Simulation summary

a single Ir adatom at a B step (with a triangular microfacet) of Rh(111) by transition-state theory on RPBE with PBEsol's prefactor (remark: the same calculation in r2SCAN+rVV10 missed its lab check on barriers; the adatom is metastable, as it's lower once it enters or rearranges the surface) -> rate per path of descending the step by a hop (25 °C) 34000 s⁻¹, rate per path of descending the step by a hop (100 °C) 1.2e+06 s⁻¹, rate per path of descending the step by a hop (250 °C) 6.8e+07 s⁻¹, rate per path of descending the step by a hop (400 °C) 6.4e+08 s⁻¹
stepped Cu(100) with a single Cu adatom and a close-packed step having Sn at every second edge position by transition-state theory on r²SCAN+rVV10 (remark: this method missed its lab check on barriers; the adatom is metastable, as it's lower once it enters or rearranges the surface; the added element's arrangement is assumed) -> rate per path of descending the step by a hop (25 °C) 0.037 s⁻¹, rate per path of descending the step by a hop (100 °C) 25 s⁻¹, rate per path of descending the step by a hop (250 °C) 43000 s⁻¹, rate per path of descending the step by a hop (400 °C) 2.7e+06 s⁻¹